DFT results

rev-vdW-DF2 run on hexagonal Ti3Sn(10-10), 10.1 Å film finished: electron work function = 4.46 eV
DFT (r2SCAN) run on Eu2PI(11-20) (R-3m, no. 166), 4.3 Å film finished: E_surf = 0.65 J m⁻²